{"formula": "Sn3TeSeS2", "sg": "P-1, #2", "xc": "LDA", "remark": "doubtful: it includes the strain energy of another functional's geometry", "ΔEf [eV per atom]": -0.4}
{"formula": "Rh2PtCuAl8", "sg": "C222, #21", "xc": "PBEsol", "DOS near EF (about ±0.4 eV) [states/eV per atom]": 0.415}
{"formula": "TiMnRuSn", "sg": "F-43m", "case": "(110) surface, 6.5 Å film", "xc": "r²SCAN", "remark": "doubtful", "DOS near EF (about ±0.2 eV) [states/eV per atom]": 0.653, "spin polarization around the Fermi energy [%]": -20.80, "largest on-site spin moment [μ_B]": 3.832}
{"formula": "CdAlBiTe", "sg": "R3m, #160", "case": "selenium substituting for tellurium, substituted fraction x = 1/7", "xc": "r²SCAN", "unit-cell edge length a [Å]": 4.529, "length of lattice vector c [Å]": 22.36, "mean dopant–neighbour distance over the 4 closest atoms [Å]": 2.650, "change in average atomic volume [%]": -1.433}
{"formula": "Mg9CdAu6", "sg": "P1, #1", "case": "middle pair", "xc": "r²SCAN", "remark": "doubtful", "DOS near EF (about ±0.4 eV) [states/eV per atom]": 0.308, "energy change ΔE on forming the pair from isolated defects [eV]": 0.095}
{"formula": "Rh2Co4Pt", "sg": "R3m, #160", "case": "(11-20) surface, 5.2 Å thin film", "xc": "r²SCAN", "surface energy σ [J/m^2]": 2.2}
{"formula": "CaRuIrSi2", "sg": "I-4m2, #119", "case": "(100) surface, 8.2 Å thin film", "xc": "v2-sregTM", "work function [eV]": 4.3}
{"formula": "Cu2Sn3", "sg": "R-3c, #167", "case": "(0001) surface, 10.5 Å thin film", "xc": "HSE06", "DOS near EF (about ±0.2 eV) [states/eV per atom]": 0.391}